La3P2Se (space group Immm) was studied in HSE06 hybrid DFT, where its computed energy gap equals 0.00 eV.
Within DFT (PBEsol), Al2Si2O7 (space group C2/m) is found to have a harmonic mean of the directional hole effective masses of 1.970 mₑ, an arithmetic mean of the Voigt and Reuss shear moduli of 79.70 GPa, an isotropic Young's modulus in the Voigt–Reuss–Hill (VRH) scheme of 211.0 GPa, a maximum phonon frequency at Γ (simulation cell) of 1216 cm^-1, a νH of 0.324 and a polycrystalline P-wave velocity of 9.449 km s⁻¹.
Within AK13, CdInGaSe2Te2 (space group C2) (at 1 GPa) is found to have an average high-frequency dielectric constant of 6.503 and an isotropically averaged refractive index n(λ → ∞) of 2.550.
Within r2SCAN meta-GGA, MgSiO3 ilmenite is found to have a unit-cell edge length a of 4.730 angstrom, a unit-cell parameter c of 13.54 angstrom, a volumetric mass density of 3.813 g/cm^3, a nearest-neighbor distance averaged over all atoms of 1.810 angstrom, a shortest Si nearest-neighbour distance of 1.764 angstrom and a maximum first-shell bond length around silicon of 1.830 angstrom. When it is measured, a = 4.728, c = 13.559 Å (ilmenite type) and the density is 3.81 g/cm³ (ilmenite).
Within DFT (PBEsol), HgSr (space group Pm-3m) is found to have a volumetric mass density of 7.937 g/cm^3, a nearest-neighbor distance averaged over all atoms of 3.396 angstrom, a unit-cell edge length a of 3.921 angstrom and a mean distance between the mercury site and the 8 closest atoms of 3.396 angstrom. When it is measured, a = 3.922 Å (cubic).
Within SevenNet-l3i5 (machine-learned potential), AuNiHfTi (space group P4mm) is found to have a lowest ω_opt(Γ) (< 0 if imaginary) of 73.09 cm^-1.
BSeF (space group P3m1) was studied in DFT-LDA (remark: doubtful), where its effective mass of electrons equals 0.39 mₑ.
Zr4Au (space group I4/mmm) was studied in BLYP, where its formation energy from the elements equals -0.24 eV/atom.